compound; space group; functional; remark; mean electron mass [m_e]
Sn2GeSi; P-4m2; TASK; -; 0.12
TaScO4; C2/m; PBEsol; -; 0.93
Au2Sr2AsPO8; Amm2; mBEEF; -; 0.45
Al8AsN7; F-43m; r2SCAN+rVV10; -; 0.29
Pb2HgI4; C2/m; PBEsol; -; 0.31
CdSrBaB2O6; Cm; SCAN; -; 0.46
Zn3SeTeS; Cc; LDA; -; 0.10
HgBaSe2; Amm2; r2SCAN; -; 0.44
V2Cu2MgBaO8; P-3; r2SCAN+D3(BJ)-ATM; doubtful; 6.62
Nb2Pb2O7; Cmc21; r2SCAN; -; 1.27
Na2ZrF6; P-62m; r2SCAN+D3(BJ)-ATM; -; 1.91
ordered Sn0.6Ge0.2Si0.2; R3m; HISS; doubtful: the gap is so narrow that the bands may be inverted; 0.04